{"formula": "NaNi2RuO6 (sodium nickel ruthenium oxide)", "sg": "R3", "xc": "HSE06", "largest unsigned sphere-projected magnetic moment among nickel sites [μ_B]": 1.62, "largest unsigned sphere-projected magnetic moment among ruthenium sites [μ_B]": 1.58, "largest unsigned sphere-projected magnetic moment among oxygen sites [μ_B]": 0.12}
{"formula": "orthoferrite TbFeO3", "lab value": "ordered moment = 4.8 μB (orthorhombic perovskite, for Fe, neutron diffraction)", "xc": "HSE06", "remark": "4f moments left out", "largest unsigned sphere-projected magnetic moment among iron sites [μ_B]": 3.98}